CCSD(T)//ωB97X-D3(BJ) predicts that the gas-phase electron-impact dissociative ionization e + VO$_2$(OH) → VO$_2$⁺ + OH + 2e (remark: not checked against measurements; some of this molecule's thresholds have a large triples correction) has a 0 K thermochemical threshold energy of 13.17 eV.

r2SCAN-D4//ωB97X-D3(BJ) gives the electron-impact fragmentation of WH$_6$ gas into a rearranged WH$_5$⁺ cation and the atomic anion H⁻ (remark: not checked against measurements) a 0 K thermochemical threshold energy of 10.61 eV.

B2GP-PLYP-D3(BJ)//ωB97X-D3(BJ) gives the gas-phase electron-impact dissociative ionization GaH(OH) + e⁻ → H⁺ + Ga(OH) + 2e⁻ (remark: not checked against measurements) a 0 K thermochemical threshold energy of 14.56 eV.

r2SCAN-D4//ωB97X-D3(BJ) predicts that the gas-phase dissociative ionization e⁻ + MoCpCl(CO) → MoCl(CO)⁺ + Cp + 2 e⁻ (remark: not checked against measurements) has a 0 K thermochemical threshold energy of 11.84 eV.

ωB97M-V//ωB97X-D3(BJ) predicts that the gas-phase dissociative electron attachment e⁻ + TiCpCl → TiCl + Cp⁻ (remark: not checked against measurements) has a 0 K thermochemical threshold energy of 2.81 eV.

B2GP-PLYP-D3(BJ)//ωB97X-D3(BJ) predicts that the reaction SiF$_2$Br$_2$(g) + e⁻ → SiFBr$_2$(g) + F⁻(g) (remark: not checked against measurements) has a 0 K thermochemical threshold energy of 3.19 eV.

B2GP-PLYP-D3(BJ)//ωB97X-D3(BJ) gives the gas-phase dissociative ionization e⁻ + InCl3(py) → InCl2(py) + Cl⁺ + 2 e⁻ (py: pyridine) (remark: not checked against measurements) a 0 K thermochemical threshold energy of 16.89 eV.

B2GP-PLYP-D3(BJ)//ωB97X-D3(BJ) predicts that the gas-phase dissociative ionization e⁻ + AcOtBu → (CH3)3COCO⁺ (as loosely held pieces) + CH3 + 2 e⁻ (parent molecule: tert-butyl acetate) (remark: this method's mean absolute error is over its lab check's limit) has a 0 K thermochemical threshold energy of 9.43 eV.

B2GP-PLYP-D3(BJ)//ωB97X-D3(BJ) gives the gas-phase dissociative electron attachment e⁻ + SiH2(NHtBu)2 → SiH2(NHtBu) + NHtBu⁻ (remark: not checked against measurements) a 0 K thermochemical threshold energy of 3.54 eV.

PBE0-D3(BJ)//ωB97X-D3(BJ) gives the gas-phase dissociative electron attachment e⁻ + As(OMe)2 → As(OMe)⁻ + OCH3 (remark: not checked against measurements) a 0 K thermochemical threshold energy of 2.04 eV.

PBE0-D3(BJ)//ωB97X-D3(BJ) gives the gas-phase electron-impact dissociative ionization e + InCl$_2$(NiPr$_2$) → InCl(NiPr$_2$)⁺ + Cl + 2e (remark: not checked against measurements) a 0 K thermochemical threshold energy of 10.37 eV.

PBE0-D3(BJ)//ωB97X-D3(BJ) gives the gas-phase dissociative electron attachment e⁻ + SnMe3(CH2Ph) → SnMe2(CH2Ph) + CH3⁻ (remark: not checked against measurements) a 0 K thermochemical threshold energy of 2.91 eV.

r2SCAN-D4//ωB97X-D3(BJ) gives the gas-phase electron-impact ion-pair formation e⁻ + (CuH)2 → CuH⁺ + CuH⁻ + e⁻ (remark: not checked against measurements; the double hybrid and the other functionals disagree) a 0 K thermochemical threshold energy of 10.33 eV.

B2GP-PLYP-D3(BJ)//ωB97X-D3(BJ) predicts that the gas-phase electron-impact dissociative ionization e + In(NCO)$_3$ → In(NCO)$_2$⁺ + NCO + 2e (remark: not checked against measurements) has a 0 K thermochemical threshold energy of 11.75 eV.

ωB97M-V//ωB97X-D3(BJ) gives the gas-phase ion-pair formation e⁻ + Me2O → OCH3⁺ (rearranged) + CH3⁻ + e⁻ (parent molecule: dimethyl ether) (remark: not checked against measurements) a 0 K thermochemical threshold energy of 10.61 eV.

B2GP-PLYP-D3(BJ)//ωB97X-D3(BJ) predicts that the gas-phase dissociative electron attachment e⁻ + Ru(CO)2(N2) → Ru(CO)2⁻ + N2 (remark: not checked against measurements) has a 0 K thermochemical threshold energy of -0.45 eV.

B2GP-PLYP-D3(BJ)//ωB97X-D3(BJ) gives dissociative electron attachment to gas-phase Rh(PF$_3$)$_3$ producing Rh(PF$_3$)$_2$⁻ and PF$_3$ (remark: not checked against measurements) a 0 K thermochemical threshold energy of -1.40 eV.

r2SCAN-D4//ωB97X-D3(BJ) predicts that the electron-attachment-induced fragmentation of vapor-phase WCl$_5$(AsH$_3$) into WCl$_4$(AsH$_3$)⁻ and neutral Cl (remark: not checked against measurements) has a 0 K thermochemical threshold energy of 0.83 eV.

PBE0-D3(BJ)//ωB97X-D3(BJ) gives the gas-phase ion-pair formation e⁻ + GeMe(OH)3 → Ge(OH)3⁻ + CH3⁺ + e⁻ (remark: not checked against measurements) a 0 K thermochemical threshold energy of 11.00 eV.

ωB97M-V//ωB97X-D3(BJ) gives the gas-phase dissociative ionization e⁻ + c-C5F8 → C5F7⁺ (SMILES F[C]1C(F)=C(F)C(F)(F)C1(F)F) + F + 2 e⁻ (parent molecule: octafluorocyclopentene) a 0 K thermochemical threshold energy of 13.13 eV.

ωB97M-V//ωB97X-D3(BJ) gives the gas-phase dissociative ionization e⁻ + Sn(OMe) → Sn⁺ + OCH3 + 2 e⁻ (remark: not checked against measurements) a 0 K thermochemical threshold energy of 10.12 eV.

PBE0-D3(BJ)//ωB97X-D3(BJ) predicts that the gas-phase ion-pair formation e⁻ + Ru(CNMe) → Ru⁺ + CNMe⁻ (as loosely held pieces) + e⁻ (CNMe: methyl isocyanide) (remark: not checked against measurements; an atom's spin-orbit lowering may be too small) has a 0 K thermochemical threshold energy of 9.56 eV.

r2SCAN-D4//ωB97X-D3(BJ) gives the electron-induced heterolytic cleavage Hf(O)H$_2$ → HfH$_2$⁺ + O⁻ in the gas phase (remark: not checked against measurements) a 0 K thermochemical threshold energy of 13.60 eV.

ωB97M-V//ωB97X-D3(BJ) gives the gas-phase ion-pair formation e⁻ + InMeI2 → InI2⁻ + CH3⁺ + e⁻ (remark: not checked against measurements) a 0 K thermochemical threshold energy of 8.99 eV.